Simulation summary

Formula & Symmetry & Case & Functional & Remark & Isotropic ²⁹Si hyperfine coupling a [MHz] & Axial ²⁹Si hyperfine coupling b (A∥ = a + 2b) [MHz] \\
\hline
4H-silicon carbide & P6_3mc & C–F complex (C_Si–F_C), 4H polytype, charge 0, spin 1/2, on the hexagonal site of Si and the quasi-cubic site of C, about Cs symmetry, nucleus: Si with 4 C at 1.88 to 1.91 Å, 2.8 Å from the atom with the most spin, mean of 2 alike & r²SCAN on HSE06 geometries & the isotropic part lacks core polarization & -24.3 & -1.91 \\
diamond cubic Si & Fd-3m & Pt on Si's site next to S on Si's site, charge -1, spin 1/2, about Cs symmetry, nucleus: Si with 4 Si at 2.36 to 2.37 Å, 3.83 Å from the atom with the most spin, mean of 2 alike & DD-PBE0 on HSE06 geometries & this charge is never the stable one; the isotropic part lacks core polarization & -39.8 & -3.69 \\